{"formula": "gaseous ZrCl4(NMe3)", "xc": "PBE0-D3(BJ)", "molecular dipole moment [D]": 5.82, "highest occupied molecular orbital (HOMO) energy [eV]": -8.65, "calculated energy difference between the LUMO and the HOMO [eV]": 6.41, "zero-point vibrational energy [kJ mol⁻¹]": 338.5, "standard absolute molar entropy, 298 K [J/(mol K)]": 481, "harmonic wavenumber of the strongest infrared band [cm^-1]": 397}
{"formula": "gaseous MoCpMe2", "case": "name: (cyclopentadienyl)dimethylmolybdenum", "xc": "ωB97M-V//ωB97X-D3(BJ)", "remark": "a ground state's spin is unsure", "Mo 4d contribution to the orbital occupied by the extra electron at the optimized anion geometry [%]": 75, "Mo 5s contribution to the orbital occupied by the extra electron at the optimized anion geometry [%]": 13, "C 2p contribution to the orbital occupied by the extra electron at the optimized anion geometry [%]": 10, "excess-electron orbital RMS radius (optimised anion) [Å]": 1.6}
{"formula": "NH2 adsorbed on hydroxylated β-Ga2O3(010), with 5.8 terminal OH and 5.8 bridging OH per nm²", "case": "coverage 0.73 per nm², intact", "xc": "rev-vdW-DF2//r2SCAN+rVV10", "remark": "not checked against measurements", "E_ads (negative for stable adsorption) [eV]": -0.81}
{"formula": "RhSi", "sg": "Pnma", "case": "interstitial N, most stable site, N next to 3 Si and 1 Rh, N taken from N2 gas", "xc": "PBEsol on rescaled r2SCAN geometries", "remark": "not checked against measurements", "solution energy E_sol excluding zero-point energy [eV]": 1.97, "solution energy E_sol with r²SCAN ZPE [eV]": 2.01}
{"formula": "gas-phase reaction Pb(NEt2)4 → Pb(NEt2)3 + NEt2", "xc": "r2SCAN-D4//PBE0-D3(BJ)", "remark": "not checked against measurements", "bond dissociation enthalpy at 298 K [kJ mol⁻¹]": 62.0}
{"formula": "Si(001)-(2×1) slab with the remaining surface sites passivated by hydrogen", "case": "band of the Si-Cl stretch of Cl bonded to Si (mixed with the antisymmetric Si-C stretch of C bonded to four Si; skeletal bend at C bonded to four Si; the higher in wavenumber of 2 such; one mode per cell) at the reacting site after the step SiH2Cl2(g) → SiH2Cl* + Cl* (at the two atoms of one dimer (bare Si and bare C)), computational cell 2.4 nm² in area", "xc": "rev-vdW-DF2", "remark": "not checked against measurements; the product may have lower forms", "infrared intensity I⊥ (per cell, field perpendicular to the surface plane) [km/mol]": 29}
{"formula": "4L-MoSe₂ (AbA BcB CaC AcA)", "case": "stacking written from the bottom layer up, anion sites capitalized", "xc": "rev-vdW-DF2", "remark": "not checked against measurements", "interplanar spacing across the van der Waals gap between layers 1 and 2 from the bottom [Å]": 3.153, "interplanar spacing across the van der Waals gap between layers 2 and 3 from the bottom [Å]": 3.154, "interplanar spacing across the van der Waals gap between layers 3 and 4 from the bottom [Å]": 3.161}
{"formula": "amorphous Si4O5N2", "case": "reaction Si-N + NH3 → Si-NH2 + H-N of one molecule with one Si-N bond, at one 1.71 Å bond picked as typical, with the attacked Si bonded to 4 N, and the leaving N to 3 Si at angles of 113° and 129° to the bond", "xc": "r2SCAN on r2SCAN+rVV10 geometries", "remark": "barely checked against measurements; a learned potential made the glass; other bonds change too; probably about 0.2 eV too low, to judge by coupled cluster on molecules; includes the molecule's move from another atom, where it may react more easily; the attacked bond doesn't fully break", "barrier to reaction from the molecule's energetically most favourable state beside the bond [eV]": 1.28}
{"formula": "substitutional iridium on an nickel site in a-Ni₆₀Nb₄₀", "case": "site-averaged", "xc": "PBEsol on r2SCAN geometries", "remark": "not checked against measurements; a learned potential made the glass; only 2 sites gave a value; sites were chosen for an easy hop of the host's atom", "binding energy to a neighboring Ni vacancy (positive = attractive) [eV]": 0.14, "energy barrier for hopping into an adjacent Ni vacancy [eV]": 0.42}
{"formula": "solution-phase reaction HF + SiH₂(OH)(OSiH₃) → SiH₂F(OH) + SiH₃(OH) (solvent: water)", "case": "1 molar in pure water, molecules treated as undissociated, explicit solvent omitted", "xc": "DLPNO-CCSD(T)/CBS//B3LYP-D4 plus ωB97M-V/SMD solvation", "remark": "checked against only a few measurements; the continuum hydrates HF too weakly", "Gibbs free energy of reaction at 25 °C [kJ mol⁻¹]": -26.7}
{"formula": "Σ19 (32-50)[0001] symmetric tilt grain boundary in hcp Ru", "xc": "DFT (r2SCAN)", "remark": "this method missed its lab check; a lower structure may exist", "specific grain boundary energy [J/m²]": 1.664, "ΔV/A [Å]": 0.21}
{"formula": "Al (aluminium)", "sg": "Fm-3m", "case": "(100)-oriented surface, non-reconstructed", "xc": "r2SCAN+rVV10 on rescaled PBEsol geometries", "remark": "not checked against measurements", "surface energy γ [J/m²]": 1.25, "expt.": "Al (Fm-3m): mean surface energy = 1.1 J/m² (300 K, approximate)"}